Computed values

| Formula | Space group | Theory | Rigidity modulus [GPa] | Modulus of elasticity in tension [GPa] |
|---|---|---|---|---|
| ScHfPt6 | R-3m | DFT-r2SCAN | 95 | 250 |